According to BEEF-vdW, CoNNbO in P4/nmm, tetragonal has a calculated electronic band gap of 0.00 eV.